DFT results

[transition-state theory on HSE06-D3(BJ)//r²SCAN+rVV10 (no better than guessing on published processes)] amorphous Si3N4 bearing 4.3 NH2 and 4.3 NH nm⁻² compared with amorphous SiO2 bearing 4.1 OH nm⁻², initial uptake of HfCl4 after the inhibitor butanal (100 Pa; a layer with a one-molecule gap in each cell wherever it stays), precursor partial pressure 10 Pa (remark: r2SCAN+rVV10 missed its lab check on sticking probabilities; first steps on ideal surfaces, not a film's selectivity; one patch of a glass that a learned potential made; the slab has a lower form; this approach missed its lab check on selectivity): difference in log10 uptake rate between Si3N4 and SiO2 (150 °C, first minus second) = 0.0, difference in log10 uptake rate between Si3N4 and SiO2 (250 °C, first minus second) = 0.0, difference in log10 uptake rate between Si3N4 and SiO2 (350 °C, first minus second) = 0.0
[HSE06] zircon-type hafnium silicate, H_i–V_O center, charge 0, spin 1/2, about Cs symmetry, nucleus: O with 1 Si at 1.62 Å and 2 Hf at 2.10 to 2.25 Å, 5.74 Å from the atom with the most spin (remark: this charge is never the stable one): smallest-magnitude principal value of the ¹⁷O hyperfine tensor = -19.6 MHz, ¹⁷O HFC principal value Aii (second largest in magnitude) = -19.9 MHz, largest-magnitude principal value of the ¹⁷O hyperfine tensor = -22.6 MHz, core spin-polarisation contribution to A_iso(¹⁷O) = 0.10 MHz
[ωB97M-V//PBE0-D3(BJ)] the gas-phase reaction Ir(allyl)(chd) + NH3 → Ir(NH2)(chd) + propene, chd: 1,3-cyclohexadiene (remark: not checked against measurements): ΔrH(298 K) = 48.6 kJ mol⁻¹, reaction Gibbs free energy at 298 K and 1 bar = 39 kJ mol⁻¹, reaction Gibbs free energy at 500 K and 1 bar = 31 kJ mol⁻¹, reaction Gibbs free energy at 700 K and 1 bar = 24 kJ mol⁻¹
[r²SCAN+rVV10] HF on unpassivated Ge(111) (2×2) with adatoms and rest atoms, molecularly adsorbed at 0.60 per nm² (remark: this method missed its lab check): adsorbate binding energy Eb (more negative = stronger binding) = -0.32 eV
[RPBE//rev-vdW-DF2] dissociation of adsorbed SiH2Cl2 into SiH2Cl* and Cl* on Si-terminated CoSi2(111) (remark: the reactant is unbound in this method, so this means little): ETS − EIS, with the adsorbed reactant as initial state = 1.01 eV
[r²SCAN-D4//ωB97X-D3(BJ)] Br-loss channel forming MoClBr3⁻ in DEA to gaseous MoClBr4 (remark: not checked against measurements): thermochemical threshold Eth(0 K) = -1.18 eV
[ωB97M(2)//PBE0-D3(BJ)] gas-phase reaction Mo(CH2CHCHCH2)3 → Mo(CH2CHCHCH2)2 + CH2CHCHCH2 (remark: not checked against measurements; far from the other functionals; a ground state's spin is unsure): heat of reaction, ΔH, at 298 K = 204.7 kJ mol⁻¹
[CCSD(T)//ωB97X-D3(BJ)] fragmentation of gaseous Te(OH)2 into Te(OH) and OH⁻ upon electron capture (remark: not checked against measurements): thermochemical threshold Eth(0 K) = 1.12 eV
[PBEsol] single Rh adatom at an Bi-substituted A-type step of Rh(111), with every second edge atom replaced by Bi (remark: the adatom is metastable, as it's lower once it enters or rearranges the surface; the added element's arrangement is assumed): energy change on moving from the terrace to the foot of the step = -1.059 eV
[HSE06-D3(BJ)//r²SCAN+rVV10 with a ωB97M-V cluster correction] Si(100)-(2×1) fully terminated by H–Si–Si–NH2 dimers, all oriented the same way along the row, reaction N-H* + SiH(NMe2)3 → N-SiH(NMe2)2* + HNMe2 (first ligand exchange), simulation box cross-sectional area: 1.18 nm2 (remark: not checked against measurements): ΔE_ads of the pre-reaction complex (negative when bound) = -0.66 eV, ΔE from infinitely separated reactants to infinitely separated products = -0.52 eV, ΔE (separated reactants → adsorbed products, before desorption) = -0.85 eV, E_des of the gas-phase product = 0.33 eV
[r²SCAN ΔSCF on r²SCAN+rVV10 geometries] β-Si3N4(10-10) with 4.5 NH2 and 4.5 NH per nm², surface Si atom (bonded to 4 N; 2.9 Å below the surface's top heavy atom; one of 6 alike) (remark: its lab check passed, but had no case like this): Si 2p3/2 BE (vs. E_vac, one-point calibration to experiment) = 105.57 eV
[ωB97M-V/SMD//B3LYP-D4] aqueous SiF-CH2 at a corner of the cage Si4(CH2)6, whose other corners bear H, bond at the dash intact, prior to any attack: Wiberg bond index of the Si–C bond to the leaving group = 0.82, IAO charge on the central Si atom = 1.64 e, net atomic charge of the leaving C from IAO population analysis = -1.11 e, HOMO energy level (E_HOMO) = -9.759 eV, LUMO level (possibly a diffuse orbital) = 0.797 eV
[a mean-field microkinetic model on RPBE//rev-vdW-DF2 (worse than guessing on published processes)] thermal-mode ALD Ru on Ru(0001) (precursor: Ru(tmm)(CO)3, tmm = trimethylenemethane, co-reactant: NH3), doses: 10 Pa for 2 s then 100 Pa for 10 s, with 5 s purges, tmm: trimethylenemethane (remark: this model missed its lab check; the model has no sink for the precursor's carbon, so any that stays limits growth; no growth of Ru, with solid C favoured; that may be false, as this functional puts deposition too far uphill): net Ru GPC at 100 °C = 0.00 atoms/nm², net Ru GPC at 200 °C = 0.00 atoms/nm², net Ru GPC at 300 °C = 0.00 atoms/nm², net Ru GPC at 400 °C = 0.012 atoms/nm²
[transition-state theory on ωB97M-V//r²SCAN+rVV10] SiOCH-like methylated a-SiO2 (2.8 Si-CH3/nm², 1.4 OH/nm²) after MoOCl4 has reacted with surface O-H to give surface O-MoOCl3 and release HCl, reaction MoOCl3* + H2 → MoHCl3(OH)*, 1.45 nm² slab cell, gas phase at 10 Pa (remark: not checked against measurements; one patch of a glass that a learned potential made; the reference surface relaxed to a lower form; the slab may have a lower form; with estimated vibrations): base-10 logarithm of the unimolecular rate constant from the adsorbed state in s⁻¹ at 250 °C = -11.6
[r²SCAN+rVV10] fluorine-passivated wurtzite ZnO(10-10) with 11.9 fluorine atoms per nm², ligand transfer F* + SiHCl(CH3)2 → Cl* + SiHF(CH3)2, which hands Cl to a top Zn atom (originally bonded to 4 F and 1 O), periodic surface cell, 1.34 nm² in area (remark: this method missed its lab check on barriers; a lower path may exist; the surface is metastable, as it has a lower form): activation energy from the adsorbed state = 0.52 eV, ΔETS (relative to the separated reactants) = -0.11 eV, activation energy of the reverse reaction, measured from the adsorbed products = 0.97 eV, maximum energy climb along the path through desorption, from any state to a later one = 0.52 eV
[r²SCAN+rVV10] a 4-atom Ir cluster on graphene, unreacted with the surface (remark: this method missed its lab check): energy of the heaped or upright form less the flat-lying form = -1.04 eV